Simulation summary

| crystal | case | method | remark | result |
|---|---|---|---|---|
| a-In-Zn-O (cation ratio In:Zn = 1:3) | O atom (neighbours Zn at 1.95 Å (which has 4 O), Zn at 1.97 Å (4 O), Zn at 1.97 Å (4 O), Zn at 2.05 Å (6 O); 3.33 Å from the defect) at interstitial H (charge -1; as H on metal; nearest metals Zn at 1.6 Å, Zn at 1.9 Å, In at 2.2 Å, Zn at 3.0 Å and Zn at 3.1 Å) | HSE06 ΔSCF on r2SCAN geometries | not checked against measurements; a learned potential made the glass; usually not the lowest form at this charge; without the cell's charged background, about 0.2 eV higher per unit of positive charge | core-level O 1s binding-energy shift (relative to its element's mean in the defect-free film) -0.46 eV |
| amorphous In-Ga oxide (In:Ga = 3:1) | O atom (neighbours Ga at 1.86 Å (which has 3 O), In at 2.13 Å (5 O), In at 2.21 Å (5 O); 1.88 Å from the defect) at an O vacancy with one H 3.6 Å away (charge -1; as H on metal; the missing O was bonded to 3 In and 1 Ga; the metals nearest to the vacant site are Ga at 1.3 Å, In at 1.7 Å, In at 2.6 Å, In at 2.6 Å and In at 3.7 Å) | r2SCAN ΔSCF | not checked against measurements; a learned potential made the glass; metals trap two of the electrons, and in HSE06 such forms are almost never as stable as charge +1; without the cell's charged background, about 0.2 eV higher per unit of positive charge | core-level O 1s binding-energy shift (relative to its element's mean in the defect-free film) -0.59 eV |
| atomistic model 2 of the all-amorphous SiO2-on-InGaZnO4 stack | O atom (bonded to 1 Zn at 1.93 Å and 2 In at 2.06 Å; 2.7 Å from the defect's centre; 2.8 Å into the amorphous InGaZnO4 from the interface) at a Ga vacancy with added H (charge -2; 1.1 Å into the amorphous InGaZnO4 from the interface) in a stack | PBEsol ΔSCF on HSE06 geometries | atoms' shifts narrowly missed their lab check; one small model of the interface; includes a wider rearrangement of the stack; atoms move off their sites | core-level O 1s binding-energy shift (relative to the mean line inside the amorphous InGaZnO4 without the defect) -0.93 eV; initial-state part of the O 1s shift (relative to the mean line inside the amorphous InGaZnO4 without the defect) -0.90 eV; final-state (screening) part of the O 1s shift (relative to the mean line inside the amorphous InGaZnO4 without the defect) -0.03 eV |
| bare NiSi(010), in the setting Pnma, whose b is the shortest axis | O atom (bonded to C and Al, and to Si of the surface) of intact adsorbed AlMe2(OiPr), coverage 0.44 per nm² | r2SCAN ΔSCF on r2SCAN+rVV10 geometries | not checked against measurements; the thin slab distorts; the surface is metastable, as it has a lower form; at best metastable, as a reacted form is lower | core-level O 1s binding-energy shift (relative to O bonded to C and Al in gaseous AlMe2(OiPr), after adding the adsorbate-free surface's work function) 0.51 eV; initial-state part of the O 1s shift (relative to O bonded to C and Al in gaseous AlMe2(OiPr), after adding the adsorbate-free surface's work function) 2.90 eV; final-state (screening) part of the O 1s shift (relative to O bonded to C and Al in gaseous AlMe2(OiPr), after adding the adsorbate-free surface's work function) -2.39 eV |
| a-InGaZnO (In:Ga:Zn = 2:1:1) | O atom (neighbours Zn at 1.96 Å (which has 4 O), In at 2.09 Å (5 O), In at 2.11 Å (7 O); 2.72 Å from the defect) at interstitial H (charge -1; as H on metal; nearest metals In at 1.8 Å, In at 1.9 Å, Zn at 2.7 Å, Zn at 3.0 Å and In at 3.2 Å) | r2SCAN ΔSCF | not checked against measurements; a learned potential made the glass; usually not the lowest form at this charge; without the cell's charged background, about 0.2 eV higher per unit of positive charge | core-level O 1s binding-energy shift (relative to its element's mean in the defect-free film) -0.96 eV |
| Ge(100)-(2×1):Cl with Cl–Ge–Ge–Cl dimers | O atom (in O4Ru; bonded to Ru, and to Ge of the surface; one of 2 alike) of reacted RuO4 (inserted into a surface bond), adsorbate coverage of 0.78 per nm² | HSE06 ΔSCF on r2SCAN+rVV10 geometries | not checked against measurements; other products may be lower; less sure, as electrons probably drifted into a level that the hole pulls down | core-level O 1s binding-energy shift (relative to O bonded to Ru in gaseous RuO4) -3.43 eV |
| amorphous Ga-Zn oxide (Ga:Zn = 1:5) | O atom (neighbours Zn at 1.88 Å (which has 3 O), Zn at 1.96 Å (4 O), Zn at 2.00 Å (4 O), Zn at 2.08 Å (4 O)), defect-free, quenched sample 4 | r2SCAN ΔSCF | not checked against measurements; a learned potential made the glass | core-level O 1s binding-energy shift (relative to its element's mean in the defect-free film) 0.31 eV |
| amorphous Al2O3 with 7.2 OH per nm² | O atom (bonded to C and Hf; O-C 1.40 Å, O-Hf 1.93 Å) of intact adsorbed Hf(OiPr)4, coverage 0.45 per nm² | HSE06 ΔSCF on r2SCAN+rVV10 geometries | not checked against measurements; one small patch, and a learned potential made the glass; the surface is metastable, as it has a lower form | core-level O 1s binding-energy shift (relative to O bonded to C and Hf in gaseous Hf(OiPr)4) -0.53 eV |